entrance-channel complex of the gas-phase HfF4 + In(CH3)3 → Hf(CH3)F3 + In(CH3)2F exchange reaction, singlet by ωB97X-D3(BJ) => entropy at 298 K and 1 bar relative to the separated reactants -177.6 J/(mol K), Hf-C distance (additional bond between the two reactants) 2.76 Å, Hf-C Mayer bond order (additional bond between the two reactants) 0.24, total Hirshfeld charge on the first reactant's atoms -0.28 e
encounter complex in the gas-phase protolytic reaction of AlF3 with HBr yielding AlBrF2 and HF, singlet by ωB97X-D3(BJ) => entropy at 298 K and 1 bar relative to the separated reactants -108.6 J/(mol K), total Hirshfeld charge on the first reactant's atoms -0.32 e
WH4(O)···SiH3Cl product complex formed by gas-phase ligand exchange between WH3(O)Cl and SiH4, singlet by ωB97X-D3(BJ) (ωB97X-V for some structures) => entropy at 298 K and 1 bar relative to the separated reactants -140.4 J/(mol K)
an intermediate of the gas-phase ligand exchange Co(CH2CHCH2)(CO)3 + BCl3 → CoCl(CO)3 + BCl2CH2CHCH2, singlet, with both the old and the new bonds by ωB97X-D3(BJ) => entropy at 298 K and 1 bar relative to the separated reactants -175.6 J/(mol K), total Hirshfeld charge on the first reactant's atoms 0.29 e
post-reactive complex for IrCl3 + SiH2Cl2 → Ir(SiHCl2)Cl2 + HCl (silylation, gas phase), triplet by ωB97X-D3(BJ) => entropy at 298 K and 1 bar relative to the separated reactants -152.8 J/(mol K), total Hirshfeld charge on the first reactant's atoms -0.12 e, net spin population on the first reactant's atoms 2.00
product complex of the gas-phase protolysis Hf(N(CH3)2)3Cp + HCl → Hf(N(CH3)2)2CpCl + HN(CH3)2, singlet by ωB97X-D3(BJ) => entropy at 298 K and 1 bar relative to the separated reactants -174.3 J/(mol K), total Hirshfeld charge on the first reactant's atoms 0.17 e
reactant complex of the gas-phase oxidative addition Rh(EtCp)(CO) + H2O → RhH(EtCp)(OH)(CO), singlet by ωB97X-D3(BJ) => entropy at 298 K and 1 bar relative to the separated reactants -141.1 J/(mol K), total Hirshfeld charge on the first reactant's atoms -0.17 e
the product complex of the gas-phase ligand exchange ReF6 + AlH(CH3)2 → ReHF5 + Al(CH3)2F, doublet by ωB97X-D3(BJ) => entropy at 298 K and 1 bar relative to the separated reactants -172.3 J/(mol K), F-Al distance (additional bond between the two reactants) 1.85 Å, F-Al Mayer bond order (additional bond between the two reactants) 0.53, total Hirshfeld charge on the first reactant's atoms -0.19 e, net spin population on the first reactant's atoms 1.00
reactant complex of the gas-phase abstraction Rh(C2H4)2(acac) + Br → Rh(CH3C(O)CHC(CH2)O)(C2H4)2 + HBr, doublet; acac: acetylacetonate by ωB97X-D3(BJ) => entropy at 298 K and 1 bar relative to the separated reactants -121.0 J/(mol K), Rh-Br distance (additional bond between the two reactants) 2.58 Å, Rh-Br Mayer bond order (additional bond between the two reactants) 0.86, total Hirshfeld charge on the first reactant's atoms 0.36 e, net spin population on the first reactant's atoms 0.76
product complex of the gas-phase protolysis Mo((CH3)3CN)2(N(CH3)2)2 + HI → Mo((CH3)3CN)2(N(CH3)2)I + HN(CH3)2, singlet by ωB97X-D3(BJ) => entropy at 298 K and 1 bar relative to the separated reactants -187.5 J/(mol K), total Hirshfeld charge on the first reactant's atoms 0.20 e
reactant complex of the gas-phase protolysis MoO2(acac)2 + N2H4 → MoO2(NH2NH)(acac) + Hacac, singlet; Hacac: acetylacetone (enol), acac: acetylacetonate by ωB97X-D3(BJ) => entropy at 298 K and 1 bar relative to the separated reactants -155.1 J/(mol K), total Hirshfeld charge on the first reactant's atoms 0.04 e
the reactant complex of the gas-phase protolysis ReCl5 + (CH3)3CNH2 → Re((CH3)3CNH)Cl4 + HCl, triplet by ωB97X-D3(BJ) (ωB97X-V for some structures) => entropy at 298 K and 1 bar relative to the separated reactants -182.9 J/(mol K)
RhCl3···Si2Cl6 precursor complex on the gas-phase silylation pathway to Rh(SiCl3)Cl2 + SiCl4, singlet by ωB97X-D3(BJ) (remark: a ground state's spin is unsure) => entropy at 298 K and 1 bar relative to the separated reactants -191.4 J/(mol K)
the reactant complex of the gas-phase abstraction Ru(MeCp)2 + NH2 → Ru(cyclo[C(CH2)CHCHCHCH])(MeCp) + NH3, doublet by ωB97X-D3(BJ) => entropy at 298 K and 1 bar relative to the separated reactants -100.2 J/(mol K), total Hirshfeld charge on the first reactant's atoms 0.02 e, net spin population on the first reactant's atoms 0.01
reactant complex of the gas-phase abstraction Sc(Me-amd)Cp2 + CH3 → Sc(CH3NC(CH2)NCH3)Cp2 + CH4, doublet; Me-amd: N,N'-dimethylacetamidinate by ωB97X-D3(BJ) => entropy at 298 K and 1 bar relative to the separated reactants -110.1 J/(mol K), total Hirshfeld charge on the first reactant's atoms -0.02 e, net spin population on the first reactant's atoms 0.03
encounter complex in the gas-phase protolytic reaction of Ta(CH3O)2F3 with CH3OH yielding Ta(CH3O)3F2 and HF, singlet by ωB97X-D3(BJ) => entropy at 298 K and 1 bar relative to the separated reactants -163.2 J/(mol K), total Hirshfeld charge on the first reactant's atoms -0.23 e
reactant complex of the gas-phase protolysis Rh(hfac)(CO)2 + HN(CH3)2 → Rh(N(CH3)2)(CO)2 + Hhfac, singlet; Hhfac: hexafluoroacetylacetone (enol), hfac: hexafluoroacetylacetonate by ωB97X-D3(BJ) => entropy at 298 K and 1 bar relative to the separated reactants -161.7 J/(mol K), total Hirshfeld charge on the first reactant's atoms -0.25 e
intermediate of the gas-phase ligand exchange ScCp2Cl + AlH3 → ScHCpCl + AlH2Cp, singlet, with both the old and the new bonds by ωB97X-D3(BJ) => entropy at 298 K and 1 bar relative to the separated reactants -166.1 J/(mol K), Sc-Al distance (additional bond between the two reactants) 2.94 Å, Sc-Al Mayer bond order (additional bond between the two reactants) 0.23, total Hirshfeld charge on the first reactant's atoms 0.10 e
encounter complex in the gas-phase protolytic reaction of AlFI2 with HI yielding AlI3 and HF, singlet by ωB97X-D3(BJ) => entropy at 298 K and 1 bar relative to the separated reactants -122.9 J/(mol K), total Hirshfeld charge on the first reactant's atoms -0.30 e
reactant complex of the gas-phase oxidative addition Cu(acac) + SiH2Cl2 → CuH(SiHCl2)(acac), singlet; acac: acetylacetonate by ωB97X-D3(BJ) => entropy at 298 K and 1 bar relative to the separated reactants -170.5 J/(mol K), Cu-Cl distance (additional bond between the two reactants) 2.23 Å, Cu-Cl Mayer bond order (additional bond between the two reactants) 0.54, O-Si distance (additional bond between the two reactants) 1.95 Å, O-Si Mayer bond order (additional bond between the two reactants) 0.49, total Hirshfeld charge on the first reactant's atoms 0.18 e
entrance-channel complex of the gas-phase Nb(CH3)3Cl2 + Zn(C2H5)2 → Nb(C2H5)(CH3)3Cl + Zn(C2H5)Cl exchange reaction, singlet by ωB97X-D3(BJ) => entropy at 298 K and 1 bar relative to the separated reactants -173.1 J/(mol K), total Hirshfeld charge on the first reactant's atoms 0.08 e
encounter complex in the gas-phase protolytic reaction of Ta(CH3)3Cl2 with HCOOH yielding Ta(HCOO)(CH3)2Cl2 and CH4, singlet by ωB97X-D3(BJ) => entropy at 298 K and 1 bar relative to the separated reactants -165.2 J/(mol K), Cl-H distance (additional bond between the two reactants) 2.14 Å, Cl-H Mayer bond order (additional bond between the two reactants) 0.12, total Hirshfeld charge on the first reactant's atoms -0.13 e
product complex of the gas-phase reaction Al(CH3CH(CH3)O)(CH3)2 + SiF(OSiH3)3 → Al(CH3CH(CH3)O)(CH3)F + Si(CH3)(OSiH3)3, singlet; second reactant: a molecular model of a fluoride; surface modeled: silica by ωB97X-D3(BJ) => entropy at 298 K and 1 bar relative to the separated reactants -238.9 J/(mol K), Al-O distance (additional bond between the two reactants) 1.86 Å, Al-O Mayer bond order (additional bond between the two reactants) 0.62, O-Si distance (additional bond between the two reactants) 1.97 Å, O-Si Mayer bond order (additional bond between the two reactants) 0.52, total Hirshfeld charge on the first reactant's atoms 0.28 e
reactant complex of the gas-phase protolysis Ni(acac)2 + HCOOH → Ni(HCOO)(acac) + Hacac, triplet; Hacac: acetylacetone (enol), acac: acetylacetonate by ωB97X-D3(BJ) (ωB97X-V for some structures) (remark: a ground state's spin is unsure) => entropy at 298 K and 1 bar relative to the separated reactants -171.7 J/(mol K)
product complex of the gas-phase ligand exchange Co(tmeda)Cl2 + Al(CH3)3 → Co(tmeda)(CH3)Cl + Al(CH3)2Cl, quartet; tmeda: tetramethylethylenediamine by ωB97X-D3(BJ) => entropy at 298 K and 1 bar relative to the separated reactants -179.4 J/(mol K), Cl-Al distance (additional bond between the two reactants) 2.31 Å, Cl-Al Mayer bond order (additional bond between the two reactants) 0.58, total Hirshfeld charge on the first reactant's atoms 0.31 e, net spin population on the first reactant's atoms 2.86
reactant adduct of the vapor-phase abstraction step Zn(CH3)2 + Cl → Zn(CH2)(CH3) + HCl, doublet by ωB97X-D3(BJ) => entropy at 298 K and 1 bar relative to the separated reactants -81.6 J/(mol K), Zn-Cl distance (additional bond between the two reactants) 2.13 Å, Zn-Cl Mayer bond order (additional bond between the two reactants) 0.98, total Hirshfeld charge on the first reactant's atoms 0.35 e, net spin population on the first reactant's atoms 0.97
encounter complex in the gas-phase protolytic reaction of Ga(C2H5)2(NH2) with NH3 yielding Ga(C2H5)(NH2)2 and C2H6, singlet by ωB97X-D3(BJ) => entropy at 298 K and 1 bar relative to the separated reactants -127.9 J/(mol K), total Hirshfeld charge on the first reactant's atoms -0.24 e
intermediate of the gas-phase ligand exchange Pt(MeCp)(CH3)3 + Al(C2H5)3 → Pt(C2H5)(MeCp)(CH3)2 + Al(C2H5)2(CH3), singlet, with both the old and the new bonds by ωB97X-D3(BJ) => entropy at 298 K and 1 bar relative to the separated reactants -234.0 J/(mol K), Pt-Al distance (additional bond between the two reactants) 2.53 Å, Pt-Al Mayer bond order (additional bond between the two reactants) 0.29, H-Al distance (additional bond between the two reactants) 1.98 Å, H-Al Mayer bond order (additional bond between the two reactants) 0.17, total Hirshfeld charge on the first reactant's atoms 0.12 e